Simulation summary

BiSb7Te12 in C2/m
functional: r2SCAN+rVV10
bulk modulus: 31 GPa

Th3Hg2C in Pmmn
functional: DFT (PBEsol)
bulk modulus: 84 GPa